compound	symmetry	method	result
double perovskite UMnSr₂O₆	-	r²SCAN+U	elastic stiffness C46 1.5 GPa
TaCoRh	P63/mmc	r²SCAN	average volume of tantalum atoms by Bader partitioning 12.7 Å3; average volume of cobalt atoms by Bader partitioning 12.3 Å3; average volume of rhodium atoms by Bader partitioning 16.3 Å3
AuPdCa₂P₂	P6̄m2	r²SCAN	elastic stiffness C11 179 GPa; elastic stiffness C12 102 GPa; elastic stiffness C13 34.6 GPa; elastic stiffness C33 103 GPa; elastic stiffness C44 30.7 GPa
AlCu₉Sr₂	Cmmm	r²SCAN	Cu 3d orbital occupancy per atom 9.8; centroid of the occupied Cu 3d PDOS (E_F = 0) -3.09 eV; Al 3p orbital occupancy per atom 2.9; centroid of the occupied Al 3p PDOS (E_F = 0) -3.01 eV
Sr2Pt3AgGa4	P-4m2	r²SCAN	DOS at E_F 0.48 per eV per atom
TiSn2Se6	C2/m	r²SCAN+rVV10	elastic stiffness C46 14.0 GPa
Eu₄Ge₄O₁₁	Cmm2	r²SCAN	average Bader charge of Eu 1.77 e; average Bader charge of Ge 2.00 e; average Bader charge of O -1.37 e
Ag₅Pd₂	C2/c	r²SCAN	calculated VBM–CBM gap 0.0 eV
CoNiRa₂S₄	P4mm	r²SCAN	average Bader charge of Ra 1.52 e; average Bader charge of Ni 0.74 e; average Bader charge of Co 0.88 e; average Bader charge of S -1.17 e
AgZrHf₂N	P4/mmm	r²SCAN	Drude plasma frequency 4.05 eV; root-mean-square Fermi velocity 5.05 ×10⁵ m/s; resistivity–mean free path product (ρλ) 15.3 ×10⁻¹⁶ Ω m²; min. plasma freq. 3.95 eV; max. plasma freq. 4.24 eV; resistivity scaling figure of merit ρλ for the best axis 14.4 ×10⁻¹⁶ Ω m²
Ni₃CoNb₂	P6₃/mmc	r²SCAN	saturation magnetic polarisation J_s 0.45 T; spin polarization at the Fermi level 23 %
C2HN3PbS	Pbca	r²SCAN+rVV10	G-modulus 10.3 GPa; tensile modulus 26.2 GPa; Poisson ratio 0.27; ρ 4.21 g/cm3; bulk modulus B 17.9 GPa; universal anisotropy factor A_U 3.8
Cs₆O₂Te	P31m	r²SCAN+rVV10	density-of-states mass of conduction electrons 0.36 mₑ; conduction band effective density of states N_c at room temperature 5.5e+18 cm^-3; energy difference between the first and second conduction bands 0.93 eV; effective mass of holes 5.8 mₑ; hole DOS effective mass 13 mₑ; effective density of states at the valence band edge at room temperature 1.1e+21 cm^-3
LuK₃Si₃O₉	Pmn2₁	r²SCAN	density-of-states mass of conduction electrons 0.61 mₑ; conduction band effective density of states N_c at room temperature 1.2e+19 cm^-3; energy difference between the first and second conduction bands 0.44 eV; effective mass of holes 13 mₑ; hole DOS effective mass 10 mₑ; effective density of states at the valence band edge at room temperature 8.1e+20 cm^-3
CrEr₂S₄	Pca2₁	r²SCAN	average Bader charge of Er 1.98 e; average Bader charge of Cr 1.22 e; average Bader charge of S -1.29 e
HfCe₂LiS₅	Cmc2₁	r²SCAN	average volume of lithium atoms by Bader partitioning 3.2 Å3; average volume of cerium atoms by Bader partitioning 20.1 Å3; average volume of hafnium atoms by Bader partitioning 13.1 Å3; average volume of sulfur atoms by Bader partitioning 26.4 Å3